Calculated properties

Q: What does HSE06 on r2SCAN geometries give for an O atom (bonded to 4 Zn; 2.62 Å from the defect) at interstitial H (charge -1; as H on metal; nearest metals Zn at 1.6 Å, In at 1.9 Å, Zn at 2.2 Å, Zn at 3.1 Å and In at 3.2 Å) in amorphous In-Zn oxide (In:Zn = 1:5) (remark: such values missed their lab check; a learned potential made the glass; usually not the lowest form at this charge; includes a lasting rearrangement of the glass; the sign means little, as η is near 1)?
A: The ¹⁷O NMR quadrupolar coupling parameter C_Q is -2.43 MHz.

Q: What does ωB97X-D3(BJ) give for the reactant complex of the gas-phase protolysis TaH2Cp2I + HI → TaHCp2I2 + H2 (spin singlet)?
A: The interatomic distance for the H-H bond made in the reaction is 2.50 Å and the bond order (Mayer) of the H-H bond created by the reaction is 0.00.

Q: What does CCSD(T)//ωB97X-D3(BJ) give for the gas-phase dissociative electron attachment e⁻ + Mg(OH)(acac) → Mg(acac) + OH⁻ (acac: acetylacetonato) (remark: not checked against measurements)?
A: The 0 K thermochemical limit for the reaction is 3.18 eV.

Q: What does harmonic transition-state theory on r2SCAN+rVV10//rev-vdW-DF2 give for the reaction Si3H8* → SiH3SiH2SiH2* + H* on Si-terminated tetragonal MoSi2(112) precovered with 6.5 Br per nm² (1.24 nm² cell) (remark: the same calculation in rev-vdW-DF2 missed its lab check on clean surfaces' barriers; the surface itself rearranges; the layer has a lower arrangement that the search missed; the layer rearranges into a higher form than its reference, and a lower one may exist)?
A: The log10 k_fwd (s⁻¹) at 200 °C is 0.8, the log10 k_fwd (s⁻¹) at 300 °C is 2.7 and the log10 k_fwd (s⁻¹) at 400 °C is 4.0.

Task: estimate the r2SCAN + defect scattering theory result for the N–vacancy complex (N_i–V_Zr) in hexagonal Zr4Al3 (space group P6/mmm, no. 191) (V_Zr at Wyckoff 2d) (remark: not checked against measurements; probably only metastable against splitting into two defects).
Answer: isotropic average of the dilute-limit defect resistivity per at.% 62.3 μΩ cm per at.%, specific residual resistivity along the a axis (dilute limit) 77.1 μΩ cm per at.% and c-axis residual resistivity per atomic percent in the dilute limit 32.9 μΩ cm per at.%

Task: estimate the harmonic transition-state theory on r2SCAN+rVV10//rev-vdW-DF2 result for CH3CH2I* → CH3CHI* + H* on Ru(0001) precovered with 9.8 CO/nm² (supercell area of 1.02 nm²) (remark: the same calculation in rev-vdW-DF2 missed its lab check on clean surfaces' barriers; an adsorbed state may be short-lived; further bonds break past the saddle).
Answer: lg(k_rev/s⁻¹) at 300 °C, site-normalised, unit coverages 9.4

Q: What does rev-vdW-DF2 give for Al(N(CH3)2)(acac) adsorbed on Al/Ru-terminated RuAl(110) (acac: acetylacetonate)?
A: The d(Al_ads–Ru_surf), shortest is 2.51 Å, the nearest-neighbour distance from adsorbate Al to surface Al is 2.89 Å, the d(N_ads–Ru_surf), shortest is 2.25 Å, the longest C-C bond length in the adsorbate is 1.49 Å, the intra-adsorbate Al–O bond length is 1.84 Å and the intra-adsorbate C–O bond length is 1.30 Å.

Task: estimate the r²SCAN result for the H–H complex (H_i–H_i) in β-Si3N4 (space group P63/m, no. 176) (M_tot = 0 μ_B at q = +2, M_tot = 1 μ_B at q = +1) (remark: one charge is never the lowest (negative U); the pair isn't bound at some charges; from an extrapolated curve; such values missed their lab check).
Answer: reorganisation energy λ for q = +1, starting at the q = +2 equilibrium geometry 2.15 eV